First-principles data

BaCaAs2 [P-6m2], -1% uniaxial strain along [1-100]; HSEsol+SOC; computed E_gap 0.37 eV
tetragonal Na2HgTe2 [#139]; r2SCAN meta-GGA; static k value 7.9